Q: What does DFT-r2SCAN give for NiRu4Al5 in P4/mmm, tetragonal?
A: The perceptual lightness L* is 68, the CIE a* is 9, the CIELAB b* is 0.00 and the C* (CIELAB color) is 9.

Task: estimate the DFT-r2SCAN result for MnRhCuSn in F-43m, cubic.
Answer: perceptual lightness L* 72, CIE a* 5, CIELAB b* 0.00 and C* (CIELAB color) 5